{"compound": "MnFe₂F₆", "space_group": "P4₂/mnm, No. 136", "method": "r2SCAN+U shifted to the HSE06 gap", "static refractive index n(0)": 1.54, "electronic dielectric constant": 2.36, "refractive index n (λ = 589 nm)": 1.55, "birefringence Δn at long wavelengths": 0.009, "optical birefringence at 589 nm": 0.009, "constringence": 55}
{"compound": "CaMgAmNbO6", "space_group": "Pc", "method": "r2SCAN shifted to the HSE06 gap", "static refractive index n(0)": 2.04, "electronic dielectric constant": 4.14, "refractive index n (λ = 589 nm)": 2.09, "birefringence Δn at long wavelengths": 0.017, "optical birefringence at 589 nm": 0.021, "constringence": 22}
{"compound": "FrAs₄O₆At", "space_group": "P6/mmm, No. 191", "method": "r2SCAN+rVV10 shifted to the HSE06 gap", "static refractive index n(0)": 2.11, "electronic dielectric constant": 4.44, "refractive index n (λ = 589 nm)": 2.20, "birefringence Δn at long wavelengths": 0.155, "optical birefringence at 589 nm": 0.190, "constringence": 16}
{"compound": "Rb2U3NbO12", "space_group": "C2/m", "method": "r2SCAN+U shifted to the HSE06 gap", "static refractive index n(0)": 1.98, "electronic dielectric constant": 3.94, "refractive index n (λ = 589 nm)": 2.05, "birefringence Δn at long wavelengths": 0.016, "optical birefringence at 589 nm": 0.016, "constringence": 20}